First-principles data

At the PET-MAD-S 1.6 (machine-learned potential) level, the Zn2GaPN4 (100) surface (I-4) (11.1 Å slab) shows a specific surface energy of 2.89 J/m2.
At the r2SCAN meta-GGA level, the TaNb2Co9 (0001) surface (R-3m) (18.5 Å slab) (remark: doubtful) shows a specific surface energy of 2.08 J/m2.
According to r2SCAN+D3(BJ)-ATM, the (010) surface of CuNbO3 (P-1) (13.5 Å film) has a specific surface energy of 0.88 J/m2.
At the r2SCAN+SOC level, the CsMgTlCl6 (11-20) surface (P312) (6.6 Å slab) (remark: doubtful: it includes the strain energy of another functional's geometry) shows a specific surface energy of 0.14 J/m2.
At the LDA (VWN) level, the Rb2CdF4 (001) surface (I4/mmm) (20.7 Å slab) (remark: doubtful: it includes the strain energy of another functional's geometry) shows a specific surface energy of 0.26 J/m2.
According to r2SCAN meta-GGA, the SrScAs (100) surface (P4/nmm) (10.6 Å slab) has a specific surface energy of 0.84 J/m2.
According to HSE06 hybrid DFT, the Cu2CdSiS3Se (010) surface (Cm) (7.7 Å slab) has a specific surface energy of 0.47 J/m2.
According to DFT (PBEsol), the AuSnAs (11-20) surface (P3m1) (9.8 Å slab) has a specific surface energy of 0.73 J/m2.
At the DFT-LDA level, the SrRu2O6 (10-11) surface (P-31m) (13.5 Å slab) (remark: doubtful: it includes the strain energy of another functional's geometry) shows a specific surface energy of 1.02 J/m2.
At the HISS+SOC level, the Bi2Se2Te (100) surface (Immm) (10.6 Å slab) (remark: doubtful: it includes the strain energy of another functional's geometry) shows a specific surface energy of 0.30 J/m2.
According to DFT (PBEsol), the (10-10) surface of Rh3Cu (R-3m) (7.7 Å film) has a specific surface energy of 2.61 J/m2.
At the HISS level, the (010) surface of CaSn2S5 (P-1) (12.8 Å film) (remark: doubtful: it includes the strain energy of another functional's geometry) shows a specific surface energy of 0.41 J/m2.
At the DFT-LDA level, the Mg3SSe2 (100) surface (Immm) (5.7 Å slab) (remark: doubtful: it includes the strain energy of another functional's geometry) shows a specific surface energy of 1.09 J/m2.
At the vdW-DF3-opt1 level, the PtCuAl (110) surface (F-43m) (6.1 Å slab) (remark: doubtful: it includes the strain energy of another functional's geometry) shows a specific surface energy of 1.39 J/m2.
According to DFT (PBEsol), the MgHg2Te3 (010) surface (Cc) (20.6 Å slab) has a specific surface energy of 0.27 J/m2.
According to HSEsol, the (110) surface of BaSrAl2 (Cmcm) (8.8 Å film) (remark: doubtful: it includes the strain energy of another functional's geometry) has a specific surface energy of 0.70 J/m2.
According to r2SCAN meta-GGA, the AlB3As4 (11-20) surface (R3m) (7.0 Å slab) has a specific surface energy of 0.91 J/m2.
At the HSE06 hybrid DFT level, the LiTlZnSe2 (010) surface (C2/m) (8.3 Å slab) shows a specific surface energy of 0.30 J/m2.
According to r2SCAN meta-GGA, the Sc5AsSe4 (100) surface (Immm) (7.6 Å slab) has a specific surface energy of 1.03 J/m2.
Experiment gives the (110) surface of InP (F-43m) a surface energy of 0.86 J/m² ((110) face, fracture surface energy). At the PET-OMat-S+D3(BJ) (machine-learned potential) level, the (110) surface of zinc-blende InP (F-43m) (10.4 Å film) shows a specific surface energy of 0.81 J/m2.
At the vdW-DF3-opt1 level, the NbIr2Cu (100) surface (I4/mmm) (3.9 Å slab) (remark: doubtful: it includes the strain energy of another functional's geometry) shows a specific surface energy of 3.00 J/m2.
According to SevenNet-0 (machine-learned potential), the NaAuC2 (110) surface (P4/mmm) (10.5 Å slab) has a specific surface energy of 0.14 J/m2.
At the DFT (PBEsol) level, the (001) surface of CaNi2In2 (C2/m) (9.7 Å film) shows a specific surface energy of 1.18 J/m2.
According to DFT-LDA, the CsRbO2Cl (010) surface (Cm) (4.9 Å slab) (remark: doubtful: it includes the strain energy of another functional's geometry) has a specific surface energy of 0.26 J/m2.